Computed values

We ran hybrid DFT (HSE06) on the (11-20) surface of TlCdInBr6 (P312) (10.5 Å film) and found that its CBM depth below vacuum is 3.68 eV. We ran HISS on the (001) surface of Pb2O3 (P21/c) (10.8 Å film) and found that its CBM depth below vacuum is 4.37 eV. When a (110) slab of beta-O₂Pb (P4₂/mnm) (10.6 Å thick film) is calculated with HSEsol, the CBM depth below vacuum is 7.45 eV. We ran hybrid DFT (HSE06) on a (001) slab of BrHIn (C2/m) (4.5 Å thick film) and found that its CBM depth below vacuum is 2.30 eV.